DFT results

## Li₃SbO₄ (space group P2/c)
PBE results
energy of formation: -1.83 eV per atom